CdAuNiSr [No. 160], +4.5% biaxial strain in (112̄0), no Poisson relaxation
functional: DFT-PBEsol
density of states within about 0.2 eV of the Fermi energy: 0.518 states/eV per atom
average electron speed at the Fermi level: 5.216 10⁵ m/s
E_strained − E_unstrained: 28.50 meV atom⁻¹
mean in-plane stress (negative in compression): 4.052 GPa

NiTe [No. 166], +2% [11̄00] uniaxial strain, lateral dimensions fixed
functional: DFT (LDA)
density of states within about 0.2 eV of the Fermi energy: 0.692 states/eV per atom
average electron speed at the Fermi level: 4.964 10⁵ m/s